With DFT (PBE), we obtain for tetragonal B1 In1 P2 [#115] a heat of formation of 0.06 eV/atom.
Calculations on tetragonal Ba3 O7 Ru2 [#139] with DFT (PBEsol) yield a heat of formation of -2.02 eV/atom.
Calculations on trigonal Al2 Ge2 O5 [#164] with rVV10 yield a heat of formation of -1.92 eV/atom.
With optB88-vdW, we obtain for trigonal Mo1 S8 Ti2 V1 [#156] (remark: doubtful: it includes the strain energy of another functional's geometry) a heat of formation of -1.19 eV/atom.
Calculations on GeSi2 [P3m1] with PET-OMat-S (machine-learned potential) yield a heat of formation of 0.02 eV/atom.
With MACE-MPA-0 (machine-learned potential), we obtain for orthorhombic Au1 Pd1 [#74] a heat of formation of -0.07 eV/atom.
Calculations on monoclinic Al1 Lu1 O3 [#11] with DFT (PBEsol) yield a heat of formation of -3.33 eV/atom.
Calculations on TaWCrC [P3m1] with DFT-LDA yield a heat of formation of 0.05 eV/atom.
Calculations on tetragonal Al1 K1 O6 Zr2 [#123] with DFT-LDA (remark: doubtful: it includes the strain energy of another functional's geometry) yield a heat of formation of -2.66 eV/atom.
With DFT (PBEsol), we obtain for cubic Au1 Cl6 K2 Sb1 [#225] a heat of formation of -1.13 eV/atom.
With PET-MAD-S 1.6 (machine-learned potential), we obtain for hexagonal Nb1 S8 Sn3 [#187] (remark: doubtful: it includes the strain energy of another functional's geometry) a heat of formation of -0.43 eV/atom.
Calculations on Mo3Mn2Al6 [P-1] with DFT (PBE) yield a heat of formation of -0.14 eV/atom.
With LAK, we obtain for Sn3HgSe4 [R-3m] (remark: doubtful: it includes the strain energy of another functional's geometry) a heat of formation of -0.18 eV/atom.
Calculations on orthorhombic Hf1 S8 Ti2 Zr1 [#21] with r2SCAN meta-GGA yield a heat of formation of -1.50 eV/atom.
With PET-OMAD-S (machine-learned potential), we obtain for trigonal Cd1 Pb1 Se1 Te1 [#156] a heat of formation of -0.30 eV/atom.
Calculations on hexagonal Cs3 F9 Fe1 Zn2 [#194] with PBE+U yield a heat of formation of -2.78 eV/atom.
Calculations on monoclinic Cd2 Mg1 O4 Zn1 [#6] with DFT (PBEsol) yield a heat of formation of -1.53 eV/atom.
With PET-OMat-S (machine-learned potential), we obtain for tetragonal Pt2 Si2 Y1 [#129] a heat of formation of -1.10 eV/atom.
With DFT-LDA, we obtain for cubic Bi1 Sb1 [#225] a heat of formation of 0.02 eV/atom.
Calculations on trigonal S1 Se2 Te1 Ti2 [#156] with PBE+D3(BJ) yield a heat of formation of -0.96 eV/atom.
With SevenNet-l3i5 (machine-learned potential), we obtain for cubic O6 Pb2 Ti1 Zr1 [#225] a heat of formation of -2.34 eV/atom.
With r2SCAN meta-GGA, we obtain for epsilon-GaTe [P-6m2] (remark: doubtful: it includes the strain energy of another functional's geometry) a heat of formation of -0.44 eV/atom. Experimentally, GaTe (C2/m) has a formation enthalpy of -78 kJ/mol (298 K, calorimetry).
With r2SCAN meta-GGA, we obtain for monoclinic Ge4 Si3 Sn1 [#8] a heat of formation of 0.08 eV/atom.
Calculations on tetragonal Cl1 Ni2 P1 [#99] with DFT (PBE) (remark: doubtful: it includes the strain energy of another functional's geometry) yield a heat of formation of -0.12 eV/atom.